Calculated properties

Within ωB97M-V//ωB97X-D3(BJ), gaseous Si(OMe)3(O2CH) (name: (formato)trimethoxysilane) (remark: not checked against measurements; the ion is at best metastable) is found to have an adiabatic electron affinity (EA_a) of -0.37 eV and a first VDE of the corresponding monoanion of 2.01 eV.

Within CCSD(T)//ωB97X-D3(BJ), gaseous TiF2(NMe2) (name: (dimethylamido)difluorotitanium) (remark: not checked against measurements; a ground state's spin is unsure) is found to have an adiabatic electron affinity (EA_a) of 0.41 eV and a first VDE of the corresponding monoanion of 1.15 eV.